Computed values

Q: What does PBEsol on HSE06 geometries give for N on O's site next to Zr on Hf's site in monoclinic HfO2 (space group P21/c) (charge +2, spin 1/2, on the O site with 3 Hf at a mean 2.08 Å, about C1 symmetry, nucleus: O with 1 Zr at 2.07 Å and 2 Hf at 2.08 to 2.15 Å, 2.62 Å from the atom with the most spin)?
A: The isotropic ¹⁷O hyperfine coupling a is -3.73 MHz, the axial ¹⁷O hyperfine coupling b (A∥ = a + 2b) is -6.61 MHz, the quadrupole coupling eQVzz/h of ¹⁷O is 0.57 MHz and the net spin on the atom (in its Voronoi cell) is 0.044 electrons.

Task: estimate the r²SCAN on HSE06 geometries result for a Ge atom occupying a La lattice site next to a F atom occupying an O lattice site (GeLa–FO) in A-La2O3 (charge -1, spin 1/2, on the O site with 4 La at a mean 2.39 Å, about C1 symmetry, nucleus: O with 5 La at 2.39 to 2.85 Å, 3.44 Å from the atom with the most spin) (remark: this charge is never the stable one; in a test radical the isotropic part was over 25% off the all-electron value).
Answer: isotropic ¹⁷O hyperfine coupling a -10.3 MHz and axial ¹⁷O hyperfine coupling b (A∥ = a + 2b) -2.59 MHz

Task: estimate the r²SCAN on HSE06 geometries result for interstitial H next to a Si atom occupying an Al lattice site (H(i)–Si(Al)) in theta-Al2O3 (charge +1, spin 1/2, on the Al site with 4 O at a mean 1.77 Å, about C1 symmetry, nucleus: O with 1 H at 1.41 Å and 3 Al at 1.80 to 1.94 Å, 1.41 Å from the atom with the most spin) (remark: this charge is never the stable one; in a test radical the isotropic part was over 25% off the all-electron value).
Answer: isotropic ¹⁷O hyperfine coupling a -155 MHz and axial ¹⁷O hyperfine coupling b (A∥ = a + 2b) -33.0 MHz

Q: What does PBEsol on HSE06 geometries give for a C atom occupying an O lattice site next to an Al atom occupying a Hf lattice site (CO–AlHf) in ordered Hf0.5Zr0.5O2 (space group Pc) (polar orthorhombic phase, Hf and Zr in alternate (001) planes, charge 0, spin 1/2, on the O site with 2 Hf and 1 Zr at a mean 2.11 Å, about C1 symmetry, nucleus: O with 1 C at 1.47 Å, 1 Hf at 2.11 Å and 2 Zr at 2.25 to 2.78 Å, 1.47 Å from the atom with the most spin)?
A: The isotropic ¹⁷O hyperfine coupling a is -0.77 MHz, the axial ¹⁷O hyperfine coupling b (A∥ = a + 2b) is -11.1 MHz, the quadrupole coupling eQVzz/h of ¹⁷O is -6.73 MHz and the net spin on the atom (in its Voronoi cell) is 0.069 electrons.

Task: estimate the DD-PBE0 on HSE06 geometries result for Al on Si's site next to N on O's site in HfSiO4 (space group I41/amd) (charge +1, spin 1/2, about C1 symmetry, nucleus: O with 1 N at 1.43 Å, 1 Si at 1.75 Å and 2 Hf at 2.42 to 2.43 Å, 1.43 Å from the atom with the most spin) (remark: this charge is never the stable one).
Answer: isotropic ¹⁷O hyperfine coupling a -11.3 MHz, axial ¹⁷O hyperfine coupling b (A∥ = a + 2b) -11.4 MHz, quadrupole coupling eQVzz/h of ¹⁷O -12.3 MHz and net spin on the atom (in its Voronoi cell) 0.050 electrons

Q: What does r²SCAN on HSE06 geometries give for a S atom occupying an O lattice site next to a Fe atom occupying a Ga lattice site (SO–FeGa) in monoclinic Ga2O3 (charge 0, spin 5/2, on the O site with 3 Ga at a mean 1.91 Å and the Ga site with 6 O at a mean 2.00 Å, about C1 symmetry, nucleus: O with 3 Ga at 1.86 to 2.10 Å and 1 Fe at 2.01 Å, 2.01 Å from the atom with the most spin) (remark: in a test radical the isotropic part was over 25% off the all-electron value)?
A: The isotropic ¹⁷O hyperfine coupling a is -10.6 MHz and the axial ¹⁷O hyperfine coupling b (A∥ = a + 2b) is -2.66 MHz.

Task: estimate the DD-PBE0 on HSE06 geometries result for a Sn atom occupying a Si lattice site next to a S atom occupying an O lattice site (SnSi–SO) in alpha-quartz SiO2 (charge +1, spin 1/2, about C1 symmetry, nucleus: O with 1 Si at 1.62 Å and 1 Sn at 1.91 Å, 3.04 Å from the atom with the most spin).
Answer: isotropic ¹⁷O hyperfine coupling a -7.79 MHz, axial ¹⁷O hyperfine coupling b (A∥ = a + 2b) -3.66 MHz, quadrupole coupling eQVzz/h of ¹⁷O -6.05 MHz and net spin on the atom (in its Voronoi cell) 0.020 electrons

Task: estimate the DFT-HSE06 result for a vacancy on the O sublattice next to a Ti atom occupying a Zr lattice site (VO–TiZr) in monoclinic ZrO2 (space group P2_1/c) (charge 0, spin 1, on the O site with 3 Zr at a mean 2.09 Å, about C1 symmetry, nucleus: O with 4 Zr at 2.13 to 2.31 Å, 6.09 Å from the atom with the most spin).
Answer: isotropic ¹⁷O hyperfine coupling a -5.57 MHz, axial ¹⁷O hyperfine coupling b (A∥ = a + 2b) -0.57 MHz, quadrupole coupling eQVzz/h of ¹⁷O -0.97 MHz, field-gradient asymmetry η 0.50, net spin on the atom (in its Voronoi cell) 0.008 electrons and net s spin on the atom (in its PAW sphere) 0.001 electrons